Computed values

| Crystal | Space group | Case | Functional | Remark | Electron effective mass m* [m₀] | measured |
|---|---|---|---|---|---|---|
| Ga2SeS | P63mc | - | PBE+D3(BJ) | - | 0.16 | - |
| Pb8SeTe7 | C2/m | under uniaxial strain of -1.6% in the [010] direction | DFT-PBE | - | 0.13 | - |
| sulvanite-type Cu3TaS4 | P-43m | - | DFT (LDA) | - | 1.19 | - |
| ScInAl2N4 | I-4 | - | DFT (LDA) | - | 0.32 | - |
| 21R-SiC | - | +0.8% isotropic strain within the (0001) plane | DFT-PBEsol | - | 0.44 | unstrained SiC (α, P63mc): electron mass 0.6 m_e (averaged effective mass) |
| Y2WO6 | Cmce | cell parameters taken from Bi2WO6 | DFT-PBEsol | doubtful | 0.41 | - |
| PbGeSeTe | R3m | - | DFT-PBE | - | 0.15 | - |
| Li5PS4Cl2 | Amm2 | -0.5% isotropic strain within the (001) plane | DFT-r2SCAN | - | 1.17 | - |
| NaLiTaNbO6 | R3 | -0.75% isotropic strain within the (0001) plane | DFT-PBEsol | - | 1.06 | - |
| Pb2GaNbO6 | P4/mmm | +1% biaxial strain in the (100) plane, other dimensions held | DFT-PBE | doubtful | 0.41 | - |
| NaCaHfNbO6 | F-43m | - | DFT (LDA) | - | 0.47 | - |
| SnGeS3Se | Ima2 | - | DFT-r2SCAN | - | 0.41 | - |
| SnGeSe4 | - | 2D slab, biaxial in-plane strain ε = +1.2% | DFT (LDA) | doubtful: the gap is so narrow that the bands may be inverted | 0.36 | - |
| Sn2ZrHfO6 | Pmm2 | - | LAK | - | 0.35 | - |
| BaPbTi2O6 | P4/mmm | - | DFT-PBE | doubtful | 0.67 | - |
| MgTiO3 | I4/mcm | - | DFT (LDA) | doubtful | 0.75 | - |